First-principles data

Compound & Symmetry & System & Functional & Remark & Result \\
\hline
MoO$_2$Cl$_2$* → MoOCl$_2$* + O* on Cl-precovered, Si-terminated tetragonal MoSi$_2$(112) (8.1 Cl/nm²) & - & 1.24 nm² cell & rev-vdW-DF2 & this method missed its lab check on clean surfaces' barriers; the layer has a lower arrangement that the search missed; the surface itself rearranges; the layer rearranges into a higher form than its reference, and a lower one may exist; may include a further rebuilding of the surface & transition-state energy referenced to the vapour-phase reactant -0.75 eV; change in transition-state energy from the clean surface, with both energies relative to the gas 1.82 eV \\
Nb (niobium metal) & Im$\bar{3}$m & in tension along [110], other stresses relaxed & r²SCAN & the structure may change to another form before the highest stress; past the first instability in r2SCAN & lateral strain normal to both the tensile axis and [001] at 45% elongation -7.2 % \\
Ru & P63/mmc & step along [1-210] (that of faces tilted towards (10-10)) on the (10-11) surface, unreconstructed, terrace ending in a close pair of planes, one layer high, from the vicinal (30-32) surface with terraces 13.4 Å wide, second lowest-energy edge termination in PBEsol, whose least coordinated atom is Ru with 6 neighbours & RPBE on rescaled PBEsol geometries & such dipoles came out smaller than the few measured ones & step-induced dipole moment μ per edge repeat (μ > 0 lowers the work function) 0.285 D \\
bare Co(0001) & - & surface Co atom (bonded to 9 Co, and to C of the adsorbate; level with the adsorbate-free surface's top heavy atom) beside reacted PhSH (split into C6H5S (on Co) and H (on Co)), coverage 1.19 per nm² & RPBE ΔSCF on r2SCAN+rVV10 geometries & its lab check passed, but had no case like this; other products may be lower; about the mean of a spin-split line & ΔBE(Co 2p3/2) vs. the substrate peak -0.18 eV \\
gaseous Si(iBu)F2 & - & name: difluoro(isobutyl)silicon & r2SCAN-D4//ωB97X-D3(BJ) & this method's mean absolute error is over its lab check's limit & adiabatic electron affinity EA_ad 1.48 eV \\
Ga vacancy near the interface of Al2O3 on GaN(0001) & - & 0.8 Å into the GaN from interface 1, the Ga face, (0001), of GaN against Al2O3, at a site bonded to 3 N + 1 O & HSE & one site in one model; the defect moves or rebonds away from this site; includes a wider rearrangement of the stack; not converged with the cell's size; this method missed its lab check; includes rebonding & vertical charge transition level above the GaN VBM (charge +3 → +2) 3.11 eV; energy gained by relaxing the defect in charge state +2 from the geometry of charge state +3 1.55 eV; vertical charge transition level above the GaN VBM (charge +2 → +3) 0.11 eV; energy gained by relaxing the defect in charge state +3 from the geometry of charge state +2 1.45 eV; offset ΔQ of the potential energy minima in the configuration coordinate diagram, +3/+2 3.8 amu^½ Å \\
reaction IrO$_2$H(g) → IrO$_2$(g) + H(g) & - & - & ωB97M-V//ωB97X-D3(BJ) & not checked against measurements & bond dissociation energy at 0 K 3.40 eV \\
amorphous Si3N4 with 4.3 NH2 and 4.3 NH per nm² & - & reaction N-H* + RuO4 → N-RuO3(OH)*, 1.16 nm² cell, gas at 10 Pa & transition-state theory on rev-vdW-DF2//r2SCAN+rVV10 & this method missed its lab check on sticking probabilities; a lower path may exist; a spin crossing wasn't calculated; an electron probably moves on adsorption; its edge-sharing tetrahedra may be unusually reactive; its electronic state is in doubt; one patch of a glass that a learned potential made; the slab has a lower form; with estimated vibrations & log10 of the first-order rate constant for reaction of the adsorbed species, in s⁻¹, at 250 °C 2.7 \\
Mo(110) with a terrace Cl density of 3.6 per nm² & - & etch step *MoCl2 + *Cl → MoCl3(g) (the Mo is an adatom, and takes Cl from the terrace), 1.12 nm² cell & RPBE//r2SCAN+rVV10 & not checked against measurements; other bonds change too; the open-shell product is less sure & reaction energy with the separated products as the final state 4.11 eV; energy change on desorption of the gaseous product 2.87 eV; E$_{des}$ (from the most stable adsorbed form found) 3.02 eV \\
gas-phase electron-impact dissociative ionization WOF$_2$ + e⁻ → F⁺ + WOF + 2e⁻ & - & - & CCSD(T)//ωB97X-D3(BJ) & not checked against measurements & thermochemical threshold E$_{th}$(0 K) 23.44 eV \\
one Au adatom at the A step of Ni(111), the step with a square microfacet & - & - & transition-state theory on RPBE & the same calculation in r2SCAN+rVV10 missed its lab check on barriers & Γ$_{hop}$ per path for step descent at 25 °C 8.4e+06 s⁻¹; Γ$_{hop}$ per path for step descent at 100 °C 8.8e+07 s⁻¹; Γ$_{hop}$ per path for step descent at 250 °C 1.3e+09 s⁻¹; Γ$_{hop}$ per path for step descent at 400 °C 5.6e+09 s⁻¹ \\
Al2La & Fd-3m & La on Al's site & r2SCAN + dilute-defect thermodynamics & not checked against measurements & apparent activation energy of defect formation at 300 °C in the perfectly stoichiometric compound 2.10 eV; E$_f$^eff (300 °C, 0.2 at.% excess Al) 3.82 eV; E$_f$^eff (300 °C, 0.2 at.% excess La) 0.00 eV \\